a-HfO2 slab with a surface OH concentration of 6.7 per nm², reaction O-ZrCl3* + H2O → O-ZrCl2(OH)* + HCl (co-reactant's ligand exchange; following O-H* + ZrCl4 → O-ZrCl3* + HCl; the grafted Zr is bonded to one O and one OH of the surface), cell area 1.19 nm² / HSE06-D3(BJ)//r2SCAN+rVV10 (remark: one patch of a glass that a learned potential made; the saddle may be that of another motion) / calculated band gap of the thin slab at the transition state (surface states included): 5.31 eV
clean Si(001)-2×1, band of the Si-B stretch of BH2 bonded to Si and Sn (one mode per cell) at the reacting site after the step BH3(g) → BH2* + H* (at the two atoms of one dimer (bare Si and bare Sn)), 2.4 nm² cell / DFT (PBEsol) (remark: not checked against measurements; the product may have lower forms) / infrared intensity per cell for polarization perpendicular to the surface: 0.5 km/mol